Calculated properties

AlBiO3 (C2/m) by PBEsol -> wavenumber of the lowest-lying optical phonon at the Brillouin zone centre (negative if imaginary) 70.67 cm^-1
RbBaSrO6Br (R3m), on the lattice of RbBaSrO6I by r²SCAN -> wavenumber of the lowest-lying optical phonon at the Brillouin zone centre (negative if imaginary) 65.84 cm^-1, orientationally averaged electronic relative permittivity ε$_r$,∞ 3.161, direction-averaged n(0) 1.778